DFT results

According to r²SCAN and r²SCAN+rVV10, P2TeS6 in R3 has a highest polar longitudinal optical phonon frequency of 596 1/cm.